We ran BEEF-vdW on rev-vdW-DF2 geometries on an ordered monolayer of the amine C4H11N (R-NH2 → RNH2*, R = butyl) on bare β-Mo2N(001) (3.69 molecules per nm², 2 per cell) (remark: this kind of calculation missed its lab check; r2SCAN+rVV10's magnetism here may be an artefact; such changes were mostly too negative) and found that its Φ_coated − Φ_uncoated is -1.97 eV.
We ran transition-state theory with Eckart tunneling on ωB97M-V//ωB97X-D3(BJ) on the vapor-phase conversion of BBr3 and TiCl4 into BBr2Cl and TiBrCl3 by exchange of ligands (remark: not checked against measurements) and found that its log10 of the bimolecular rate constant in cm³/(molecule·s) at 100 °C (high-pressure limit) is -19.6, its log10 of the bimolecular rate constant in cm³/(molecule·s) at 200 °C (high-pressure limit) is -18.6, its log10 of the bimolecular rate constant in cm³/(molecule·s) at 300 °C (high-pressure limit) is -17.9 and its log10 of the bimolecular rate constant in cm³/(molecule·s) at 400 °C (high-pressure limit) is -17.4.
When cyclo[CH(SiI3)CHCHCHCH] on the Si/Ti-terminated C54 TiSi2(131) surface (a < b < c setting) is calculated with r2SCAN+rVV10//rev-vdW-DF2 (remark: the same calculation in rev-vdW-DF2 missed its lab check; some starts fell apart, so it may be short-lived), the chemisorption or physisorption energy (negative if bound) is -2.29 eV and the E_f (vs. HI(g), SiH4(g), CH4(g), H2(g)) is 2.20 eV.
When a shorted capacitor of monoclinic (P21/c) Hf0.5Zr0.5O2 (001) between RuAl(110) electrodes (8 cation planes thick, ordered alloy, clamped to the polar phase's lattice, twofold axis a along the polar phase's long axis, CsCl-type RuAl strained to fit the film, abrupt single-domain model, at the wider of its two interfaces) is calculated with r2SCAN+rVV10 (remark: not checked against measurements), the interfacial Hf–Ru contact density (Hf in the film, Ru in the electrode) is 7.6 per nm², the shortest Hf(film)–Ru(electrode) distance is 2.67 angstrom, the average Hf(film)–Ru(electrode) bond length is 3.10 angstrom, the interfacial Hf–Al contact density (Hf in the film, Al in the electrode) is 5.0 per nm², the shortest Hf(film)–Al(electrode) distance is 2.87 angstrom and the average Hf(film)–Al(electrode) bond length is 3.00 angstrom.
When thermal ALD of Mo3Si on Si-terminated Mo3Si(110) from MoH2Cp2, then Si2Cl6, then H2 (doses: 10 Pa for 2 s then 100 Pa for 10 s then 100 Pa for 10 s, with 5 s purges) is calculated with a mean-field microkinetic model on RPBE//rev-vdW-DF2 (worse than guessing on published processes) (remark: this model missed its lab check; growth from the precursor alone may be false; the model has no sink for the precursor's carbon, so any that stays limits growth; some by-products' volatility is assumed; no growth of Mo3Si, with solid C favoured; that may be false, as this functional puts deposition too far uphill), the net Mo loading per cycle at T = 200 °C is 0.00 atoms/nm² and the net Si loading per cycle at T = 200 °C is 0.00 atoms/nm².
When Mo((CH3)3CN)2Cl2 adsorbed on Mo(110) precovered with 11.4 H per nm² (cell cross-section 1.75 nm^2) is calculated with rev-vdW-DF2, the longest Mo–Cl bond in the adsorbed species is 2.72 angstrom.
We ran PBE0-D3(BJ)//ωB97X-D3(BJ) on the gas-phase ligand exchange Mo((CH3)3CN)2(N(CH3)2)2 + SiH2Cl2 → Mo((CH3)3CN)2(N(CH3)2)Cl + SiH2ClN(CH3)2 (remark: not checked against measurements) and found that its enthalpy of activation at 298 K (singlet pathway, from separated reactants) is -3.7 kJ mol⁻¹.
When an O atom (bonded to 4 In; 2.98 Å from the defect) at an O vacancy (charge 0; the missing O was bonded to 3 In; nearest metals In at 1.9 Å, In at 1.9 Å, In at 2.5 Å, In at 3.0 Å and Ga at 3.4 Å) in amorphous oxide with a metal composition of In:Ga:Zn = 3:2:1 is calculated with HSE06 on r2SCAN geometries (remark: such values missed their lab check; a learned potential made the glass), the C_Q(¹⁷O) is -3.32 MHz.
We ran r2SCAN + one-dimensional multiphonon theory with HSE06 coupling on an iridium dopant on a titanium site in antiferrodistortive strontium titanate (total magnetic moment 1 μB for q = 0 and 0 μB for q = -1) (remark: the carrier changes its orbital on the way; depends on the cell's size; may include a distortion of the host itself; such values missed their lab check badly, and real capture can be far faster) and found that its σn(T = 300 K) for direct multiphonon capture of an electron at a defect of charge 0 is 4.2e-16 cm².
We ran LC-ωPBE-D3(BJ)/SMD//B3LYP-D4 on the reaction of H3O⁺(aq) with the SiO2 model cluster Si(OH)2F-OSi(OH)3 that hydrolyzes the Si–O bond (4 additional explicit water molecules, 1 M etchant, associative mechanism) (remark: this method missed its lab check; the change with temperature is unreliable; probably too high, as the hydronium must stay beside the bond) and found that its base-10 logarithm of the per-bond Eyring rate in s⁻¹ at 80 °C and an etchant concentration of 1 mol L⁻¹ is 0.9 and its base-10 logarithm of the per-bond Eyring rate in s⁻¹ at 160 °C and an etchant concentration of 1 mol L⁻¹ is 0.9.
We ran r2SCAN with HSE06 band edges on Ag on Ti's site in tetragonal BaTiO3 in P4mm (remark: the perfect host is probably unstable at 0 K; less sure for a partly filled d or f shell; a charge may not be stable; the host's gap is unsure) and found that its (+/0) level relative to the valence band maximum is 0.67 eV, its (+/0) level's depth below the conduction band minimum is 2.64 eV, its (0/-) level relative to the valence band maximum is 0.86 eV and its (0/-) level's depth below the conduction band minimum is 2.45 eV.
When a bilayer of MoSSe (S-Mo-Se from the bottom) on MoSSe (Se-Mo-S from the bottom) in AbA BcB stacking (under a vertical pressure of 4 GPa, sites lettered from the bottom, anions in capitals) is calculated with optB86b-vdW (remark: not checked against measurements; sensitive to the choice of valence shells), the perpendicular distance between facing atomic planes of neighbouring layers is 2.671 angstrom.
We ran DFT-r2SCAN on an O atom (bonded to 1 In and 2 Zn at 1.90 to 2.09 Å) in amorphous ternary oxide containing indium and zinc in a mole ratio of 1 to 2 (defect-free, melt-quenched sample 4) (remark: such values missed their lab check; a learned potential made the glass) and found that its C_Q(¹⁷O) is 4.55 MHz and its EFG tensor asymmetry is 0.29.
We ran DFT-r2SCAN on Os (osmium) in P63/mmc (under [10-10] uniaxial tensile stress) (remark: not checked against measurements; in r2SCAN an instability sets in before the peak) and found that its engineering strain at the peak of the tensile stress–strain curve is 17.5 %.
We ran LC-ωPBE-D3(BJ)/SMD//B3LYP-D4 on the aqueous cleavage of the Si-O bond of Si-OH at a bridgehead of the cage Si(OSiH2O)3SiH (a cluster model of SiO2) by acid hydrolysis with H3O⁺ (3 additional explicit water molecules, 1 M etchant, associative mechanism) (remark: this method missed its lab check; probably too high, as the hydronium must stay beside the bond) and found that its reactant-complex free energy at 25 °C, referenced to the free reactants is 34.7 kJ mol⁻¹, its Gibbs free energy of the intermediate (adduct) relative to the separated reactants at 25 °C is 83.9 kJ mol⁻¹ and its product-complex free energy at 25 °C, referenced to the free reactants is 41.0 kJ mol⁻¹.
We ran r2SCAN+rVV10 on a surface O atom (bonded to H and 2 Hf; accepting an H bond from O; 0.2 Å below the adsorbate-free surface's top heavy atom) beside reacted HCl (split into Cl (on Hf) and H (on O)) on hydroxylated monoclinic HfO2(001), with 7.6 bridging OH per nm² (coverage 0.95 per nm²) (remark: other products may be lower) and found that its O–H bond length is 0.97 angstrom, its d_min(O–Hf) is 2.13 angstrom, its maximum bond distance r_max(O–Hf) is 2.18 angstrom and its H···A distance as acceptor A in O–H···A is 1.76 angstrom.
When a tin dopant on a zinc site in zinc-blende ZnS (charge +2, atom: Sn with 4 S at 2.42 Å, part of the defect) is calculated with PBEsol ΔSCF on r2SCAN geometries (remark: such values missed their lab check, which had only other elements; less sure, as charge may have moved towards the hole), the Sn 3d core-level shift with respect to Sn_Zn in the 0 charge state is 2.20 eV.
We ran r2SCAN+rVV10 on a surface Al atom (bonded to 3 O, and to N of the adsorbate; 0.4 Å above the adsorbate-free surface's top heavy atom; one of 3 alike) beside intact adsorbed Al(NMe2)3 on pristine α-Al2O3(0001) (adsorption density 0.73 nm⁻²) (remark: partly dissociated, with a bond stretched by over 18%) and found that its d_min(Al–O) is 1.72 angstrom, its maximum bond distance r_max(Al–O) is 1.80 angstrom and its surface–adsorbate Al–N bond length is 1.93 angstrom.
When a lithium–sulfur defect pair (Li_{Ga}–S_{O}) in monoclinic gallium oxide (charge +2, at a 6-fold site of Ga and a 4-fold site of O, C1 but nearly Cs symmetry, atom: the defect's Li, with 4 O, 1 S and 2 Ga as neighbours) is calculated with DFT-r2SCAN, the Einstein frequency along the stiffest axis (all other atoms fixed) is 625 cm-1, the single-atom vibrational frequency along the axis of intermediate stiffness with all other atoms frozen is 542 cm-1 and the lowest vibrational wavenumber from the single-atom partial Hessian (all other atoms frozen) is 468 cm-1.
We ran HSE06 on r2SCAN geometries on an O atom (bonded to 4 In at 2.13 to 2.27 Å) in amorphous form of In2O3 (defect-free, melt-quenched sample 5) (remark: such values missed their lab check; a learned potential made the glass) and found that its C_Q(¹⁷O) is 1.74 MHz.
We ran r2SCAN+rVV10 on zinc blende ZnO doped with 33.3% Mn on the cation sites (fully relaxed, single Zn32Mn16O48 SQS) (remark: the same calculation in HSE06 missed its lab check; an electronic state is unsure; a structure has almost no gap, so the k-mesh may be too coarse) and found that its calculated Eg (counting any defect levels) is 0.02 eV.
We ran PBEsol on HSE06 geometries on S on Si's site next to Zn on Si's site in diamond cubic Si in Fd-3m (charge +1, spin 1/2, about Cs symmetry, nucleus: Zn with 3 Si at 2.34 to 2.41 Å and 1 S at 2.59 Å, part of the defect, 2.41 Å from the atom with the most spin) (remark: probably depends on the cell's size) and found that its net unpaired spin inside the atomic Voronoi polyhedron is 0.075 electrons.
We ran r2SCAN+rVV10 on a freestanding (101)-oriented Hf0.5Zr0.5O2 thin film 8 cation layers thick, cut from the ferroelectric orthorhombic Pca2_1 phase ([001] polar axis, Hf and Zr on alternating atomic planes, adsorption of 3 H2O per face plus transfer of 1 H⁺ from the positive to the negative face in each 37 Å² cell) (remark: not checked against measurements) and found that its diagonal component of the surface stress tensor along the 5.04 Å cell edge (tension positive) is 0.74 N/m, its surface stress component perpendicular to the 5.04 Å axis (positive in tension) is 1.13 N/m and its magnitude of the shear component of the surface stress along the 5.04 Å axis is 0.71 N/m.
We ran LAK ΔSCF on r2SCAN geometries on a Zr atom (bonded to 1 H at 2.05 Å and 6 O at 2.13 to 2.40 Å; bonded to the added H; 2.5 Å into the orthorhombic Hf0.5Zr0.5O2 from the electrode's outer plane that the polarization points towards) at interstitial H (1.8 Å into the orthorhombic Hf0.5Zr0.5O2 from the electrode's outer plane that the polarization points towards) in a stack of TiN(111)/orthorhombic Hf0.5Zr0.5O2/TiN(111) stack (remark: atoms' shifts narrowly missed their lab check; one small model of the interface; the stack's own moments are left out; without the defect, a final state screened by an electron from the metal, up to 1 eV under the poorly screened one; a final state screened by an electron from the metal, up to 1 eV under the poorly screened one) and found that its ΔBE (Zr 3d, same atom, with defect minus without) is 0.42 eV.